First-principles data

PET-MAD-S 1.6 (machine-learned potential) gives γ′-Pt$_{3}$Al (-2% biaxial strain in the (111) plane) an energy difference ΔE with respect to the unstrained lattice of 15.61 meV/atom and a mean in-plane stress (negative in compression) of -8.819 GPa.